Calculated properties

PBEsol, with HSE06's band energies predicts that AgTmSe₂ [P-3m1, #164] (carriers: holes) has a percentage of hole resistivity due to acoustic phonon scattering (rounded to the nearest 5%) of 10 % and a HSE06 valence-band density-of-states mass of 0.76 mₑ.
r2SCAN+rVV10 gives a (11-26)-oriented Ag₂Te₃ surface [R-3m, #166] a work function φ of 5.01 eV.
Boltzmann equation in PET-MAD, on a structure that the potential relaxed and DFT didn't predicts that MgTe [P63/mmc] (temperature: 300) has a κC/(κP + κC) at 300 K (phonon BTE, ML potential) of 3.40 %, a fractional four-phonon scattering rate Γ4/Γ_tot of heat-carrying phonons at 300 K from the Boltzmann transport equation (BTE) using an ML interatomic potential of 7.8 %, a phonon mean-free-path at a normalised accumulated thermal conductivity of 0.5 at 300 K (Peierls–Boltzmann equation, ML interatomic potential) of 15.2 nm, an aa component of the lattice thermal conductivity tensor at 300 K (phonon Boltzmann equation, ML interatomic potential) of 3.09 W m⁻¹ K⁻¹, a lattice thermal conductivity κb at 300 K from BTE calculations with an ML potential of 3.09 W m⁻¹ K⁻¹ and a c-axis κ_lat at 300 K from Boltzmann transport with a machine-learned force field of 4.24 W m⁻¹ K⁻¹.
strained cells' levels (r2SCAN, without spin-orbit coupling) predicts that Sc₄C₃ [I-43d, #220] has a hole deformation potential of 0.4 eV.
r2SCAN gives In₃ZnAsSe₄ [R3m, #160] an atomic volume of 29.9 Å³/atom.
r2SCAN gives a (001)-oriented Pt₄Pd₃Ti surface [I4/mmm, #139] a specific surface energy of 1.76 J/m2.
HSE06, with r2SCAN's spin-orbit correction predicts that Hf₃O₃N₂ [Cmcm, #63] (wavelength: 248, thickness: 2000, diameter: 50, bias: 3, gap: HSE06, bands: semilocal) has a theoretical band gap energy Eg of the photodiode material of 4.57 eV.
r2SCAN gives Sc₃B₄O [P-6m2, #187] a modulus of rigidity (G) of 142 GPa and a Young's modulus of 341 GPa.
r2SCAN with the coupling to phonons gives Hf₄S [P2/c, #13] a r2SCAN Sommerfeld coefficient of 9.42 mJ/(mol K²).
G0W0 from r2SCAN (with r2SCAN's spin-orbit coupling added) predicts that zinc-blende ZnTe has a theoretical offset of the smallest direct gap above the band gap in G0W0 with SOC of 0.00 eV.
r2SCAN+U gives NiPbNa₂O₄ [C2/m, #12] an E_f of -1.46 eV per atom.
strained cells' stresses (r2SCAN) gives Mg2HgTe3 [I-4m2] (temperature: 900, bands: hse06, carriers: holes, doping: 19) a longitudinal modulus M passed to AMSET of 56 GPa.
r2SCAN+rVV10 predicts that Be₂NiCo [Fm-3m, #225] has a K0 of 213 GPa.
PBEsol gives Re₂Sr₂O₉ [P4/nmm, #129] a theoretical energy band gap of 2.45 eV.
r2SCAN+rVV10 predicts that a (010)-oriented Ti₂AlIn₃Se₁₀ surface [Cm, #8] has a specific surface energy of 0.60 J/m2.
r2SCAN gives Ir₃Rh₂Fe₃ [P4/mmm, #123] a calculated density of 14.70 g/cm^3, an energy above the convex hull of competing phases of 66 meV atom⁻¹, an E_coh of 5.89 eV per atom and a DOS at the Fermi level of 0.60 per eV per atom.
r2SCAN predicts that a (021)-oriented Sn₂Mn₃Li₃ surface [Cmmm, #65] has a specific surface energy of 0.90 J/m2.
Boltzmann equation in r2SCAN+U predicts that MoAlO₄ [Cmmm, #65] (remark: without scattering by spins) has a r2SCAN+U Boltzmann-transport phonon thermal conductivity anisotropy factor (highest/lowest direction) at T = 300 K of 1.31, a smallest principal value of the lattice thermal conductivity tensor at 300 K from the Boltzmann transport equation with r²SCAN+U of 18.24 W m⁻¹ K⁻¹ and a mean phonon thermal conductivity κph at 300 K calculated using r2SCAN with a Hubbard U correction of 21.81 W m⁻¹ K⁻¹.
r2SCAN predicts that La4Re6O19 [I23] (wavelength: 633, thickness: 10) has a fraction of incident solar radiation absorbed by a flat surface of 77 %, a visible light transmittance of a film 10 nm thick of 81 %, a spectrally averaged (400–700 nm) volume-normalised absorption of a small nanosphere in water of 6.7 μm² per μm³, a spectrally averaged (700–1350 nm) volume-normalised absorption of a small nanosphere in water of 8.5 μm² per μm³ and a mean interband contribution to Im ε between 800 and 2500 nm of 7.6.
r2SCAN gives PbO₂ [I4/m, #87] a K0 of 74 GPa. Measurements on PbO2 (III) find a bulk modulus of 223 GPa.
perturbation theory (r2SCAN) gives Zn₃TeSe₂ [Cc, #9] a high-frequency dielectric constant ε∞ used in the AMSET calculation of 6.9.
r2SCAN gives Ge₄Si₅O₁₈ [C2/c, #15] an atomic volume of 13.0 Å³/atom.
r2SCAN predicts that rock-salt SnAs [Fm-3m, #225] has a total magnetic moment per atom of 0.00 Bohr magnetons per atom.
r2SCAN gives Zr₂HfO₃ [P-62m, #189] an atomic volume of 12.8 Å³/atom.
AMSET in r2SCAN with spin-orbit coupling gives Sc₂OSe₂ [C2/m, #12] (temperature: 300, carriers: electrons, doping: 19) an AMSET-calculated electron mobility μe at 300 K of 28 cm² V⁻¹ s⁻¹, a S (AMSET, ne = 10¹⁹ cm⁻³, T = 300 K) of -332 μV K⁻¹ and a maximum n-type power factor at 300 K (AMSET) of 17.8 μW/(cm K²).
HSE06 predicts that V₃Na₈KO₃S₉ [Cc, #9] has a calculated density of 2.23 g/cm^3 and an energy above the convex hull of competing phases of 6 meV atom⁻¹.
AMSET (on r2SCAN's bands) predicts that spinel Al₂CdO₄ (wavelength: 213, thickness: 1000, diameter: 30, bias: 2, gap: HSE06, bands: semilocal) has an electron drift mobility in the photodiode of 242.2 cm² V⁻¹ s⁻¹ and a hole mobility in the photodiode of 27.3 cm² V⁻¹ s⁻¹.
r2SCAN predicts that a (111)-oriented AgCaI₃ surface [C2/m, #12] has a specific surface energy of 0.14 J/m2.
HSE06, on the structure from r2SCAN+U, of the electrons alone, at long wavelengths predicts that WNpO₆ [P4/nmm, #129] has a birefringence Δn of 0.204 and a RI of 1.564.
r2SCAN predicts that Be₃NiCo₄GeSi [R3m, #160] has a calculated density of 7.28 g/cm^3, an energy above the convex hull of competing phases of 29 meV atom⁻¹, an E_coh of 4.69 eV per atom and a DOS at the Fermi level of 0.25 per eV per atom.
r2SCAN gives BiTlSe₂ [Fd-3m, #227] a modulus of rigidity (G) of 23 GPa and a Young's modulus of 58 GPa.
r2SCAN predicts that Au₁₄Cu₃₀Na₆Rb₇ [P4/mmm, #123] (wavelength: 633, thickness: 10) has a lowest plasma energy ħω_p over all polarisations of 0.75 eV, a principal plasma energy ratio ħω_p,mid/ħω_p,max of 1, a width of the transparency window above the lowest plasmon of 0.00 eV, a power reflection coefficient at 633 nm of 31 %, a plasmonic quality factor −ε1/ε2 at 633 nm of 0.00 and a L* value of 67.